First-principles data

K₃SbS₂Se₂ (Fmm2, orthorhombic)
functional: HSE06 hybrid DFT
calculated band gap: 2.9 eV

BaCaMg (P4/nmm, tetragonal)
functional: r2SCAN+SOC
calculated band gap: 0.0 eV

K2PdS2 (Cmc21)
functional: HSE06 hybrid DFT
calculated band gap: 2.3 eV

Li₂ThGeS₄ (P2/m, monoclinic)
functional: DD-r2SCANH
calculated band gap: 2.1 eV